First-principles data

Formula & Case & Functional & Remark & Transition level above valence band of bixbyite In2O3 (+2/+1) [eV] & Transition level above valence band of bixbyite In2O3 (+1/0) [eV] \\
\hline
O vacancy near the interface of a-Al₂O₃ on In₂O₃(001) in the bixbyite (Ia-3) structure & 4.7 Å into the bixbyite In2O3 from interface 1, at a site bonded to 4 In & HISS & one site in one model; the same calculation in HSE06 missed its lab check & 3.31 & 3.39 \\